| Formula | Case | Method | Remark | Electronic adsorption energy ΔE_ads, exothermic negative [eV] |
|---|---|---|---|---|
| H2S on the bare ruthenium (10-10) surface | associative (non-dissociative) adsorption at 1.09 nm⁻² | rev-vdW-DF2 | the same calculation in r2SCAN+rVV10 missed its lab check; at best metastable, as a reacted form is lower in r2SCAN+rVV10 | -1.45 |